Computed values

[LAK on r²SCAN geometries] low-density non-crystalline InGaZnO₄ (mass density 5.24 g/cm³), In atom (bonded to 6 O; 2.80 Å from the defect) at interstitial H (charge +1; as a hydroxyl; nearest metals Zn at 2.4 Å, Zn at 2.4 Å, In at 2.7 Å, In at 2.7 Å and In at 2.7 Å) (remark: such values missed their lab check, which had only other elements; a learned potential made the glass): quadrupole coupling constant C_Q of ¹¹⁵In = -214 MHz
[LAK on r²SCAN geometries] amorphous mixed oxide of indium, gallium and zinc in the atomic proportions 5:1:3, In atom (bonded to 6 O; 3.96 Å from the defect) at an O vacancy holding one H (charge +1; as H on metal; the missing O was bonded to 3 In and 1 Zn; nearest metals Zn at 1.8 Å, In at 2.2 Å, In at 2.3 Å, In at 2.5 Å and In at 3.6 Å) (remark: such values missed their lab check, which had only other elements; a learned potential made the glass): quadrupole coupling constant C_Q of ¹¹⁵In = 186 MHz